Calculated properties

PBEsol gives hexagonal Ba₂Al (P6̄2m, hexagonal) a mean atomic volume of 40.5 Å3/atom.

r2SCAN+D3(BJ) gives a sheet of Pb2CdI6 (P-31m) (2 layers) a theoretical band gap Eg of 2.81 eV.